Simulation summary

formula	space group	case	theory	¹⁷O A-tensor eigenvalue of smallest magnitude [MHz]	intermediate-magnitude principal value of the ¹⁷O hyperfine tensor [MHz]	oxygen-17 hyperfine interaction tensor eigenvalue farthest from zero [MHz]	core correction A_1c to the ¹⁷O Fermi-contact hyperfine coupling [MHz]
monoclinic Ga2O3	-	Fe–Ge complex (FeGa–GeGa), charge +1, spin 5/2, on the Ga site with 4 O at a mean 1.84 Å and the Ga site with 6 O at a mean 2.00 Å, about C1 symmetry, nucleus: O with 2 Ga at 1.84 to 1.95 Å and 1 Fe at 1.93 Å, 1.93 Å from the atom with the most spin	hybrid DFT (HSE06)	-9.61	-12.8	-19.3	4.13
monoclinic ZrO2	P21/c	Cl on O's site next to Ta on Zr's site, charge 0, spin 1, on the O site with 3 Zr at a mean 2.09 Å, about C1 symmetry, nucleus: O with 2 Zr at 2.05 to 2.08 Å and 1 Ta at 2.14 Å, 2.14 Å from the atom with the most spin	hybrid DFT (HSE06)	-0.11	2.61	5.40	0.63